| Crystal | Space group | System | Method | Remark | Result |
|---|---|---|---|---|---|
| amorphous InGaZnO4 bearing 6.9 OH per nm², with adsorbed Cl2 | - | molecularly adsorbed at 0.86 per nm² | RPBE-D3//r²SCAN+rVV10 | not checked against measurements; one small patch, and a learned potential made the glass; the surface is metastable, as it has a lower form | adsorbate binding energy E_b (more negative = stronger binding) -0.54 eV |
| tungsten | Im-3m | Ni substituting for W at the (112) coherent twin boundary | DFT (r2SCAN) | not checked against measurements | segregation energy at the site closest to the fault plane (negative = bound) -0.138 eV; segregation energy at the lowest-energy site near the fault (negative = bound) -0.636 eV |